Simulation summary

Crystal & Symmetry & Case & Method & Remark & Result \\
\hline
TiSi2 & Cmcm & Pd migration by the vacancy mechanism, on Ti's site, paired with a vacancy of Ti, axes a < c < b & DFT-r2SCAN & this method missed its lab check & activation energy of diffusion at a fixed vacancy concentration 4.00 eV \\
Pd-Al compound Pd2Al3 & P-3m1, trigonal & unsupported 0.52-nm-thick nanosheet with (0001) faces, made, 5-atomic-layer slab, Al-terminated on both sides, unrelaxed spacing of 1.02 Å to the subsurface Pd layer & RPBE on rescaled r²SCAN geometries & - & g(EF), electronic density of states per atom at the Fermi level 0.285 states/(eV atom) \\
dimerized Si(100) (2×1) with a monolayer of F, one on each dimer atom & - & C atom (in C8H24N4Zr; bonded to 3 H and N; one of 8 alike) of reacted Zr(NMe2)4 (split into C4H12F2N2Zr (with F2 from the slab, with no bond to the surface) and 2 × C2H6N (on Si)), at a coverage of 0.85/nm² & PBEsol ΔSCF on r²SCAN+rVV10 geometries & not checked against measurements; other products may be lower & ΔBE C 1s vs. isolated Zr(NMe2)4 molecule (C bonded to 3 H and N, 8-atom average) 0.08 eV \\
clean Pt(111) single-crystal surface & - & ordered monolayer of the alkyne C20H38 (R-C≡CH → RCC* + ½ H2, R = octadecyl) & rev-vdW-DF2 & not checked against measurements; a small difference, which magnifies errors; at one density or more, includes a rearrangement of the surface & incremental reaction energy per added molecule (3.75 → 4.28 nm⁻², negative if exothermic) -2.4 eV; incremental reaction energy per added molecule (4.28 → 5.00 nm⁻², negative if exothermic) -2.4 eV \\
gaseous LaI2(OH) & - & name: hydroxodiiodolanthanum & G0W0@ωB97X-D3(BJ)//ωB97X-D3(BJ) & not checked against measurements & EB of occupied level 1 (numbered from the HOMO, degenerate levels grouped) 9.5 eV; EB of occupied level 2 (numbered from the HOMO, degenerate levels grouped) 9.7 eV; EB of occupied level 3 (numbered from the HOMO, degenerate levels grouped) 9.8 eV; EB of occupied level 4 (numbered from the HOMO, degenerate levels grouped) 10.4 eV; EB of occupied level 5 (numbered from the HOMO, degenerate levels grouped) 12.0 eV; EB of occupied level 6 (numbered from the HOMO, degenerate levels grouped) 15.9 eV \\
Si0.5Ge0.5(100) with mixed Si-OH/Ge-H dimer termination, on alternate sides of the row & - & etch step (*GeH)(*Si)2Si(OH) + H2O(g) → (*GeH)(*Si)Si(OH)2 + *SiH (H2O breaking the Si-Si back bond), site Si initially bonded to O (1.66 Å), Si (2.35 Å), Si (2.37 Å) and Ge (2.47 Å), 1.22 nm² cell & ωB97M-V//r²SCAN+rVV10 & not checked against measurements; one random arrangement of the alloy & energy of adsorption before the reaction step (negative if bound) -0.62 eV; reaction energy from the separated reactants to the product -0.66 eV; lowest reaction energy found among the sites, separated reactants to product -0.71 eV \\
fluorinated bixbyite In2O3(111) bearing 3.4 F per nm² in bridging sites & - & recoil ejection of O from the surface, O recoil perpendicular to and away from the surface, site 1.83 Å below the outermost atom, 4 O–In surface bonds, cell area 1.78 nm², 0 K & PBEsol on r²SCAN geometries & not checked against measurements & energy cost of removing a neutral oxygen atom with all atomic positions fixed 6.58 eV \\
CH3* on dmbd-precovered Ru(0001) (1.3 dmbd/nm²) & - & 1.59 nm² cell, dmbd: 2,3-dimethylbutadiene & optB88-vdW//rev-vdW-DF2 & the same calculation in rev-vdW-DF2 missed its lab check on clean surfaces; the clean surface's cell may differ in width & adsorption energy difference from the bare surface (positive if weaker) 0.13 eV \\